{"compound": "Ba2NiPtO6", "space_group": "Fm-3m", "method": "r2SCAN+U", "field gradient Vzz (Ba) [×10²¹ V/m²]": 0.00, "field gradient Vzz (Ni) [×10²¹ V/m²]": 0.00, "field gradient Vzz (Pt) [×10²¹ V/m²]": 0.00, "field gradient Vzz (O) [×10²¹ V/m²]": 13.1, "field gradient's asymmetry (O)": 0.00, "quadrupole coupling size (O) [MHz]": 8.13}
{"compound": "MoMn2GeN", "space_group": "P4/mbm", "method": "r2SCAN", "field gradient Vzz (N) [×10²¹ V/m²]": -2.11, "field gradient's asymmetry (N)": 0.00, "quadrupole coupling size (N) [MHz]": 1.04, "highest NQR line (N) [MHz]": 0.781}
{"compound": "LaYNi2", "space_group": "Amm2", "method": "r2SCAN", "field gradient Vzz (La) [×10²¹ V/m²]": -5.14, "field gradient's asymmetry (La)": 0.15, "quadrupole coupling size (La) [MHz]": 25.6, "highest NQR line (La) [MHz]": 5.47, "field gradient Vzz (Y) [×10²¹ V/m²]": 2.35, "field gradient's asymmetry (Y)": 0.98}
{"compound": "Y2ScCu2", "space_group": "P4/mbm", "method": "r2SCAN", "field gradient Vzz (Y) [×10²¹ V/m²]": 2.25, "field gradient's asymmetry (Y)": 0.81, "field gradient Vzz (Sc) [×10²¹ V/m²]": 1.27, "field gradient's asymmetry (Sc)": 0.00, "quadrupole coupling size (Sc) [MHz]": 6.77, "highest NQR line (Sc) [MHz]": 1.45}
{"compound": "MnNi6Rh2", "space_group": "C2/m", "method": "r2SCAN", "field gradient Vzz (Mn) [×10²¹ V/m²]": 1.19, "field gradient's asymmetry (Mn)": 0.64, "quadrupole coupling size (Mn) [MHz]": 9.46, "highest NQR line (Mn) [MHz]": 2.65, "field gradient Vzz (Rh) [×10²¹ V/m²]": -2.24, "field gradient's asymmetry (Rh)": 0.34}
{"compound": "Rb2LiRhF6", "space_group": "Fm-3m", "method": "r2SCAN", "field gradient Vzz (Rb) [×10²¹ V/m²]": 0.00, "field gradient Vzz (Li) [×10²¹ V/m²]": 0.00, "field gradient Vzz (Rh) [×10²¹ V/m²]": 0.00, "field gradient Vzz (F) [×10²¹ V/m²]": 15.5, "field gradient's asymmetry (F)": 0.00}
{"compound": "RbCe2Br6", "space_group": "C2/c", "method": "r2SCAN+U", "field gradient Vzz (Rb) [×10²¹ V/m²]": 1.36, "field gradient's asymmetry (Rb)": 0.92, "quadrupole coupling size (Rb) [MHz]": 4.39, "highest NQR line (Rb) [MHz]": 2.49}
{"compound": "Ba5Rh2Au", "space_group": "I4/mcm", "method": "r2SCAN", "field gradient Vzz (Rh) [×10²¹ V/m²]": -6.18, "field gradient's asymmetry (Rh)": 0.31}
{"compound": "Sc3MoO6", "space_group": "R-3", "method": "r2SCAN+U", "field gradient Vzz (Sc) [×10²¹ V/m²]": -3.06, "field gradient's asymmetry (Sc)": 0.96, "quadrupole coupling size (Sc) [MHz]": 16.3, "highest NQR line (Sc) [MHz]": 3.14}
{"compound": "WCoP", "space_group": "P-62m", "method": "r2SCAN", "field gradient Vzz (W) [×10²¹ V/m²]": -22.6, "field gradient's asymmetry (W)": 0.13, "field gradient Vzz (Co) [×10²¹ V/m²]": -1.16, "field gradient's asymmetry (Co)": 0.98, "quadrupole coupling size (Co) [MHz]": 11.8, "highest NQR line (Co) [MHz]": 2.27}
{"compound": "Hf6CP2", "space_group": "P2_1/c", "method": "r2SCAN", "field gradient Vzz (C) [×10²¹ V/m²]": 0.95, "field gradient's asymmetry (C)": 0.45, "field gradient Vzz (P) [×10²¹ V/m²]": -2.35, "field gradient's asymmetry (P)": 0.71}
{"compound": "HfFeAl4", "space_group": "Pmma", "method": "r2SCAN", "field gradient Vzz (Hf) [×10²¹ V/m²]": 15.5, "field gradient's asymmetry (Hf)": 0.91, "quadrupole coupling size (Hf) [MHz]": 1262, "highest NQR line (Hf) [MHz]": 246, "field gradient Vzz (Fe) [×10²¹ V/m²]": -3.54, "field gradient's asymmetry (Fe)": 0.07}
{"compound": "TlBeF3", "space_group": "Pnma", "method": "r2SCAN", "field gradient Vzz (Tl) [×10²¹ V/m²]": 1.08, "field gradient's asymmetry (Tl)": 0.89, "field gradient Vzz (Be) [×10²¹ V/m²]": -0.28, "field gradient's asymmetry (Be)": 0.95, "quadrupole coupling size (Be) [MHz]": 0.356, "highest NQR line (Be) [MHz]": 0.203}
{"compound": "Gd7LuO12", "space_group": "I2_12_12_1", "method": "r2SCAN", "field gradient Vzz (Lu) [×10²¹ V/m²]": -10.3, "field gradient's asymmetry (Lu)": 0.03, "quadrupole coupling size (Lu) [MHz]": 872, "highest NQR line (Lu) [MHz]": 187}
{"compound": "Lu2SnAt2", "space_group": "R-3m", "method": "r2SCAN+rVV10", "field gradient Vzz (At) [×10²¹ V/m²]": 0.43, "field gradient's asymmetry (At)": 0.00}
{"compound": "LaFeNiAs2", "space_group": "I-4m2", "method": "r2SCAN", "field gradient Vzz (Ni) [×10²¹ V/m²]": 0.28, "field gradient's asymmetry (Ni)": 0.19, "quadrupole coupling size (Ni) [MHz]": 1.09, "highest NQR line (Ni) [MHz]": 0.547, "field gradient Vzz (As) [×10²¹ V/m²]": 5.89, "field gradient's asymmetry (As)": 0.32}
{"compound": "TaCu", "space_group": "Pmmn", "method": "r2SCAN", "field gradient Vzz (Ta) [×10²¹ V/m²]": 10.5, "field gradient's asymmetry (Ta)": 0.84, "quadrupole coupling size (Ta) [MHz]": 803, "highest NQR line (Ta) [MHz]": 159, "field gradient Vzz (Cu) [×10²¹ V/m²]": -2.34, "field gradient's asymmetry (Cu)": 0.53}
{"compound": "ordered Sr1.5Ca0.5Pd", "space_group": "C2/m", "method": "r2SCAN+rVV10", "field gradient Vzz (Ca) [×10²¹ V/m²]": -1.69, "field gradient's asymmetry (Ca)": 0.88, "quadrupole coupling size (Ca) [MHz]": 1.67, "highest NQR line (Ca) [MHz]": 0.327}
{"compound": "ScHf2B6", "space_group": "P6/mmm", "method": "r2SCAN", "field gradient Vzz (Sc) [×10²¹ V/m²]": 1.42, "field gradient's asymmetry (Sc)": 0.00, "quadrupole coupling size (Sc) [MHz]": 7.57, "highest NQR line (Sc) [MHz]": 1.62, "field gradient Vzz (Hf) [×10²¹ V/m²]": 10.3, "field gradient's asymmetry (Hf)": 0.00}
{"compound": "TlCrO4F", "space_group": "C2/m", "method": "r2SCAN", "field gradient Vzz (F) [×10²¹ V/m²]": -9.53, "field gradient's asymmetry (F)": 0.93}
{"compound": "Ti3Pd2Sn3", "space_group": "P-62m", "method": "r2SCAN", "field gradient Vzz (Ti) [×10²¹ V/m²]": 3.79, "field gradient's asymmetry (Ti)": 0.92, "quadrupole coupling size (Ti) [MHz]": 22.7, "highest NQR line (Ti) [MHz]": 4.41, "field gradient Vzz (Pd) [×10²¹ V/m²]": -1.82, "field gradient's asymmetry (Pd)": 0.18}
{"compound": "Zr6FeCo", "space_group": "Amm2", "method": "r2SCAN", "field gradient Vzz (Fe) [×10²¹ V/m²]": 4.43, "field gradient's asymmetry (Fe)": 0.29, "field gradient Vzz (Co) [×10²¹ V/m²]": 8.23, "field gradient's asymmetry (Co)": 0.17, "quadrupole coupling size (Co) [MHz]": 83.5, "highest NQR line (Co) [MHz]": 17.8}
{"compound": "NiNb2Te2O10", "space_group": "P-1", "method": "r2SCAN+U", "field gradient Vzz (Ni) [×10²¹ V/m²]": 5.09, "field gradient's asymmetry (Ni)": 0.39, "quadrupole coupling size (Ni) [MHz]": 19.9, "highest NQR line (Ni) [MHz]": 10.2, "field gradient Vzz (Nb) [×10²¹ V/m²]": -7.92, "field gradient's asymmetry (Nb)": 0.72}
{"compound": "YPd2P2", "space_group": "I4/mmm", "method": "r2SCAN", "field gradient Vzz (Y) [×10²¹ V/m²]": -1.93, "field gradient's asymmetry (Y)": 0.00, "field gradient Vzz (P) [×10²¹ V/m²]": 5.19, "field gradient's asymmetry (P)": 0.00}